Calculated properties

[DFT-LDA] Ga3Co2Mg2 in C2/m (remark: doubtful: it includes the strain energy of another functional's geometry): ΔH_f = -0.28 eV/atom
[r2SCAN meta-GGA] Ir3MoTi2Hf2 in I-4m2, under biaxial strain of -0.5% in the (001) plane: volume per atom = 16.1 Å³/atom
[PET-OMAD-S (machine-learned potential)] ZrIr2Pd in P4/mmm: ΔH_f = -0.72 eV/atom
[r2SCAN+D3(BJ)] vanadium(IV) telluride in R3m, at p = 1 GPa: net magnetic moment μ = 0.34 μB per atom
[HSE06 hybrid DFT] copper(II) aluminate spinel, -0.5% uniaxial deformation along [111]: highest spin magnetic moment among all atomic sites = 0.825 Bohr magnetons
[PET-MAD-S 1.6 (machine-learned potential)] W8Ta2Nb in C2/m: ΔH_f = -0.05 eV/atom
[HSE06 hybrid DFT] Ag3AsS4 in Pmn21: maximum first-shell Ag–neighbour separation r_max = 2.612 Å
[PET-MAD-S 1.6+D3(BJ) (machine-learned potential)] ordered Ge1.5Si1.5N4 in R3, under biaxial strain of -1.5% in the (0001) plane: energy relative to the unstrained structure = 8.305 meV per atom, mean in-plane stress σ_∥ (positive = tensile) = -8.771 GPa
[PET-OMat-S (machine-learned potential)] Li2SiTeO6 in R3: shear modulus (VRH average) = 37.58 GPa, Hill-averaged Young's modulus = 98.37 GPa, C11 = 288.8 GPa, C12 = 102.5 GPa, C13 = 7.46 GPa, C33 = 101.3 GPa
[r2SCAN meta-GGA] VZr3O in Cmcm, ferromagnetic (001) sheets with alternating magnetization: a-axis lattice constant = 3.305 Å, b lattice parameter = 11.61 Å, unit-cell parameter c = 8.987 Å, D_calc = 6.559 g/cm3, mean distance to the closest neighbouring atom = 2.418 Å
[PET-OMat-S (machine-learned potential)] Lu4GeAsSe2 in P2/m: lowest zone-center optical phonon frequency (negative if imaginary) = 64.89 1/cm
[r2SCAN meta-GGA] Mn3BeTe4 in P-4m2, +1.5% uniaxial deformation along [110]: electron band mass = 2.40 mₑ
[GGA-PBEsol] Cu4W in R-3m: volume per atom = 12.5 Å³/atom
[RPA@r2SCAN] SnAu3 in Fm-3m: ΔH_f = 0.02 eV/atom
[rSCAN] KHg2PSe4 in I222: electron band mass = 0.14 mₑ
[r2SCAN+D3(BJ)] 4Hb-TaSe2 in P63/mmc, -2.4% uniaxial strain along [11-20], other dimensions held: calculated energy gap = 0.00 eV; vs experiment: unstrained TaSe2 (2H, P63/mmc): band gap = 0 eV (a metal, no gap)